{"formula": "one F atom replacing one O atom in amorphous In-Ga oxide (In:Ga atomic ratio 1:2)", "case": "O site originally coordinated by three Ga atoms at 1.87, 1.88 and 2.04 Å", "xc": "HISS", "remark": "a learned potential made the glass; not checked against measurements; one site in one model; includes a lasting rearrangement of the glass", "Fermi level, counted upwards from the conduction band minimum, at which the ion takes two electrons and parts into a neutral O vacancy and a distant ion (charge +1) [eV]": 0.38}
{"formula": "F on O's site in amorphous In-Ga oxide (In:Ga = 1:5)", "case": "at an O site originally bonded to Ga at 1.80 Å, Ga at 1.85 Å, Ga at 1.95 Å", "xc": "HSE06 (relaxed in HSE06)", "remark": "a learned potential made the glass; not checked against measurements; one site in one model", "Fermi level, counted upwards from the conduction band minimum, at which the ion takes two electrons and parts into a neutral O vacancy and a distant ion (charge +1) [eV]": -0.10}
{"formula": "single Cl-for-O substitution in an amorphous oxide with cation composition In:Ga:Zn = 10:1:1", "case": "averaged over sites", "xc": "HISS", "remark": "a learned potential made the glass; not checked against measurements; the sites that gave a value needn't be typical; some of the neutral vacancies are shallow in r2SCAN, and may ionise in a larger cell", "Fermi level, counted upwards from the conduction band minimum, at which the ion takes two electrons and parts into a neutral O vacancy and a distant ion (charge +1) [eV]": 0.32}
{"formula": "F on O's site in amorphous In-Ga-Zn oxide (In:Ga:Zn = 1:3:2)", "case": "at an O site originally bonded to Ga at 1.89 Å, Zn at 1.99 Å, Zn at 1.99 Å, Zn at 2.00 Å", "xc": "DFT (r2SCAN)", "remark": "a learned potential made the glass; not checked against measurements; one site in one model", "Fermi level, counted upwards from the conduction band minimum, at which the ion takes two electrons and parts into a neutral O vacancy and a distant ion (charge +1) [eV]": 0.81}
{"formula": "single F-for-O substitution in an amorphous oxide with cation composition In:Ga:Zn = 2:1:1", "case": "O site with d(O–Zn) = 1.94 Å and d(O–In) = 2.12, 2.14, 2.19 Å in the defect-free cell", "xc": "HSE06 (relaxed in HSE06)", "remark": "a learned potential made the glass; not checked against measurements; one site in one model", "Fermi level, counted upwards from the conduction band minimum, at which the ion takes two electrons and parts into a neutral O vacancy and a distant ion (charge +1) [eV]": 0.61}
{"formula": "single Cl-for-O substitution in an amorphous oxide with cation composition In:Ga:Zn = 3:2:1", "case": "on the oxygen site formerly bound to gallium at 1.89 Å, zinc at 1.94 Å and indium at 2.18 and 2.49 Å", "xc": "DFT (r2SCAN)", "remark": "a learned potential made the glass; not checked against measurements; one site in one model; includes a lasting rearrangement of the glass", "Fermi level, counted upwards from the conduction band minimum, at which the ion takes two electrons and parts into a neutral O vacancy and a distant ion (charge +1) [eV]": 0.91}
{"formula": "one F atom replacing one O atom in amorphous In-Ga oxide (In:Ga atomic ratio 1:1)", "case": "averaged over sites", "xc": "HSE06 (relaxed in HSE06)", "remark": "a learned potential made the glass; not checked against measurements; the sites that gave a value needn't be typical", "Fermi level, counted upwards from the conduction band minimum, at which the ion takes two electrons and parts into a neutral O vacancy and a distant ion (charge +1) [eV]": 0.55}
{"formula": "single Cl-for-O substitution in an amorphous oxide with cation composition In:Ga:Zn = 1:3:6", "case": "4-fold O site, pre-defect Zn–O distances 1.93/1.98/2.00/2.11 Å", "xc": "hybrid DFT (HSE06)", "remark": "a learned potential made the glass; not checked against measurements; one site in one model", "Fermi level, counted upwards from the conduction band minimum, at which the ion takes two electrons and parts into a neutral O vacancy and a distant ion (charge +1) [eV]": 0.51}
{"formula": "one Cl atom replacing one O atom in amorphous In-Zn oxide (In:Zn atomic ratio 2:1)", "case": "4-fold O site, pre-defect In–O distances 2.10/2.18/2.26/2.26 Å", "xc": "DFT (r2SCAN)", "remark": "a learned potential made the glass; not checked against measurements; one site in one model", "Fermi level, counted upwards from the conduction band minimum, at which the ion takes two electrons and parts into a neutral O vacancy and a distant ion (charge +1) [eV]": 0.92}
{"formula": "Cl on O's site in amorphous In-Ga-Zn oxide (In:Ga:Zn = 2:3:1)", "case": "at an O site originally bonded to Ga at 1.84 Å, Ga at 1.85 Å, In at 2.16 Å", "xc": "DFT (r2SCAN)", "remark": "a learned potential made the glass; not checked against measurements; one site in one model", "Fermi level, counted upwards from the conduction band minimum, at which the ion takes two electrons and parts into a neutral O vacancy and a distant ion (charge +1) [eV]": 0.21}
{"formula": "single F-for-O substitution in an amorphous oxide with cation composition In:Ga:Zn = 1:1:4", "case": "parent site O, CN = 3: Ga (1.82 Å), Zn (1.90 Å), Zn (1.94 Å)", "xc": "HISS", "remark": "a learned potential made the glass; not checked against measurements; one site in one model", "Fermi level, counted upwards from the conduction band minimum, at which the ion takes two electrons and parts into a neutral O vacancy and a distant ion (charge +1) [eV]": 0.30}
{"formula": "single F-for-O substitution in an amorphous oxide with cation composition In:Ga:Zn = 3:1:1", "case": "O site whose first coordination shell was Zn at 1.96, 2.06 and 2.14 Å plus In at 2.08 Å", "xc": "DD-PBE0", "remark": "a learned potential made the glass; not checked against measurements; one site in one model", "Fermi level, counted upwards from the conduction band minimum, at which the ion takes two electrons and parts into a neutral O vacancy and a distant ion (charge +1) [eV]": 0.57}
{"formula": "one Cl atom replacing one O atom in amorphous In-Zn oxide (In:Zn atomic ratio 1:5)", "case": "O site originally coordinated by three Zn at 1.96, 1.98 and 2.00 Å and one In at 2.23 Å", "xc": "hybrid DFT (HSE06)", "remark": "a learned potential made the glass; not checked against measurements; one site in one model", "Fermi level, counted upwards from the conduction band minimum, at which the ion takes two electrons and parts into a neutral O vacancy and a distant ion (charge +1) [eV]": 0.80}
{"formula": "Cl on O's site in amorphous InGaZnO4 of low density (5.24 g/cm³)", "case": "at an O site originally bonded to Ga at 1.82 Å, Zn at 1.90 Å, In at 2.11 Å", "xc": "hybrid DFT (HSE06)", "remark": "a learned potential made the glass; not checked against measurements; one site in one model", "Fermi level, counted upwards from the conduction band minimum, at which the ion takes two electrons and parts into a neutral O vacancy and a distant ion (charge +1) [eV]": -0.12}
{"formula": "one F atom replacing one O atom in amorphous In-Zn oxide (In:Zn atomic ratio 1:3)", "case": "on a host O site, original nearest neighbours Zn (1.99 Å), Zn (2.02 Å), In (2.13 Å) and In (2.30 Å)", "xc": "DD-PBE0", "remark": "a learned potential made the glass; not checked against measurements; one site in one model; includes a lasting rearrangement of the glass", "Fermi level, counted upwards from the conduction band minimum, at which the ion takes two electrons and parts into a neutral O vacancy and a distant ion (charge +1) [eV]": 0.62}
{"formula": "single F-for-O substitution in an amorphous oxide with cation composition In:Ga:Zn = 1:2:1", "case": "where the host O atom was bonded to Ga at 1.95 and 1.98 Å, to Zn at 2.03 Å and to In at 2.16 Å", "xc": "hybrid DFT (HSE06)", "remark": "a learned potential made the glass; not checked against measurements; one site in one model", "Fermi level, counted upwards from the conduction band minimum, at which the ion takes two electrons and parts into a neutral O vacancy and a distant ion (charge +1) [eV]": 0.65}
{"formula": "one Cl atom replacing one O atom in amorphous Ga-Zn oxide (Ga:Zn atomic ratio 1:1)", "case": "O site, d(Ga–O) = 1.86, 1.87 Å and d(Zn–O) = 1.93 Å in the defect-free cell", "xc": "HISS", "remark": "a learned potential made the glass; not checked against measurements; one site in one model", "Fermi level, counted upwards from the conduction band minimum, at which the ion takes two electrons and parts into a neutral O vacancy and a distant ion (charge +1) [eV]": -0.81}
{"formula": "single F-for-O substitution in an amorphous oxide with cation composition In:Ga:Zn = 1:4:1", "case": "O site originally coordinated by three Ga atoms at 1.83, 1.87 and 1.97 Å", "xc": "DD-PBE0", "remark": "a learned potential made the glass; not checked against measurements; one site in one model", "Fermi level, counted upwards from the conduction band minimum, at which the ion takes two electrons and parts into a neutral O vacancy and a distant ion (charge +1) [eV]": -0.05}
{"formula": "one F atom replacing one O atom in amorphous Ga-Zn oxide (Ga:Zn atomic ratio 1:2)", "case": "parent site O, CN = 3: Ga (1.77 Å), Zn (1.90 Å), Zn (1.96 Å)", "xc": "HISS", "remark": "a learned potential made the glass; not checked against measurements; one site in one model", "Fermi level, counted upwards from the conduction band minimum, at which the ion takes two electrons and parts into a neutral O vacancy and a distant ion (charge +1) [eV]": -0.32}
{"formula": "Cl occupying the oxygen site in a-In2O3", "case": "4-fold O site, pre-defect In–O distances 2.06/2.13/2.21/2.44 Å", "xc": "DD-PBE0", "remark": "a learned potential made the glass; not checked against measurements; one site in one model", "Fermi level, counted upwards from the conduction band minimum, at which the ion takes two electrons and parts into a neutral O vacancy and a distant ion (charge +1) [eV]": 0.51}
{"formula": "one F atom replacing one O atom in amorphous Ga-Zn oxide (Ga:Zn atomic ratio 5:1)", "case": "O site originally coordinated by three Ga atoms at 1.85, 1.85 and 1.89 Å", "xc": "hybrid DFT (HSE06)", "remark": "a learned potential made the glass; not checked against measurements; one site in one model; it settled at another place or with other bonds", "Fermi level, counted upwards from the conduction band minimum, at which the ion takes two electrons and parts into a neutral O vacancy and a distant ion (charge +1) [eV]": -0.19}
{"formula": "single F-for-O substitution in an amorphous oxide with cation composition In:Ga:Zn = 1:1:2", "case": "O site whose first coordination shell was Zn at 1.93, 2.01 and 2.11 Å plus In at 2.08 Å", "xc": "hybrid DFT (HSE06)", "remark": "a learned potential made the glass; not checked against measurements; one site in one model; includes a lasting rearrangement of the glass", "Fermi level, counted upwards from the conduction band minimum, at which the ion takes two electrons and parts into a neutral O vacancy and a distant ion (charge +1) [eV]": 0.03}